First-principles data

Calculations on a surface Co atom (bonded to 9 Co, and to Al of the adsorbate; level with the adsorbate-free surface's top heavy atom; one of 3 alike) beside reacted AlEt3 (split into C4H10Al (on Co) and C2H5 (on Co)) on bare Co(0001) slab (coverage 1.19 per nm²) with r2SCAN ΔSCF on r2SCAN+rVV10 geometries (remark: its lab check passed, but had no case like this; its calibration, in a metal, may not carry over; other products may be lower; about the mean of a spin-split line) yield a Co 2p3/2 core-level binding energy relative to EF (calibrated against one experimental peak) of 778.37 eV.